Computed values

La2TiIr3Si4 (P-4m2), neutral vacant Si site (site 3 of 3), 30-atom supercell, elemental reference states by rev-vdW-DF2 (remark: doubtful: it includes the strain energy of another functional's geometry) → formation enthalpy 2.57 eV
K2LiSb (Cmcm), neutral interstitial Li, 32-atom supercell, elemental reference states by DFT-r2SCAN → formation enthalpy 1.01 eV
Pd4Ag3Te (I4/mmm), neutral Ag antisite on the Pd site, 32-atom supercell, elemental reference states by DFT-PBEsol → formation enthalpy 0.37 eV
HfNi2B2 (I4/mmm), neutral B antisite on the Ni site, 25-atom supercell, elemental reference states by DFT-PBEsol → formation enthalpy 1.13 eV
TaNbWMo (F-43m), neutral vacant Ta site, 32-atom supercell, elemental reference states by DFT-r2SCAN → formation enthalpy 5.05 eV
Sc2GaAl5N8 (Cm), neutral vacant Al site (site 4 of 4), 64-atom supercell, elemental reference states by MACE-MPA-0 (machine-learned potential) → formation enthalpy 6.15 eV
AlB5P5As (Pm), neutral P vacancy (site 2 of 5), 24-atom cell, from the pure elements by DFT (LDA) (remark: doubtful: it includes the strain energy of another functional's geometry) → formation enthalpy 4.75 eV
CaLaBi6 (P4/mmm), neutral vacant Bi site (next to 8 Bi and 4 La), 32-atom supercell, elemental reference states by r2SCAN+D3(BJ) (remark: doubtful) → formation enthalpy 0.57 eV
KSrBrI2 (Cmcm), neutral K antisite on the Sr site, 30-atom supercell, elemental reference states by PET-OMat-S+D3(BJ) (machine-learned potential) → formation enthalpy 2.20 eV
Si11C (P-4m2), neutral vacant Si site (site 4 of 6), 48-atom supercell, Si-rich conditions by DFT-r2SCAN → formation enthalpy 3.32 eV
CuNi5Te8 (I-4m2), neutral vacant Ni site (4-fold site), 28-atom supercell, elemental reference states by DFT-HSE06 (remark: doubtful: it includes the strain energy of another functional's geometry) → formation enthalpy 0.23 eV
cubic perovskite SrFeO3 (Pm-3m), neutral Sr vacancy, 35-atom cell, from the pure elements by DFT-r2SCAN → formation enthalpy 8.93 eV